DFT results

Dy2SeS2 in Pnma, #62 / DFT (PBE) (remark: 4f moments left out) / net magnetic moment: 0.00 μB per atom
Rb3Cr4O12 in R3, #146 / r²SCAN+rVV10 / formation energy: -2.06 eV per atom
Cs2PbPdBr6 in Fm-3m / r²SCAN+rVV10 / net magnetic moment: 0.00 μB per atom
RbTi2OTe2 in P4/mmm / r²SCAN+rVV10 / net magnetic moment: 0.00 μB per atom
(C4H8O2)(Br2) in C2/m, #12 / r²SCAN+D4 / strongest Raman line above 50 cm⁻¹: 262 cm⁻¹ / scattering efficiency of the strongest Raman line above 50 cm⁻¹: 5435.6 10⁻⁹ per cm and steradian / scattering efficiency of all the Raman lines above 50 cm⁻¹, longitudinal ones aside: 8669.7 10⁻⁹ per cm and steradian / share of the strongest Raman line in the spectrum's area: 63 % / highest vibration at Γ, without the longitudinal shift: 3107 cm⁻¹
LuCoTeO6 in P312 / DD-r²SCANH with spin-orbit coupling / excess of the least direct gap over the band gap by DD-r2SCANH: 0.10 eV
ordered Cs1.5K0.5S in Imm2, #44 / r2SCAN meta-GGA / net magnetic moment: 0.00 μB per atom
ZrNCl in R-3m, #166 / r²SCAN+D4 / density: 4.45 g/cm³ / energy above competing phases: -189 meV/atom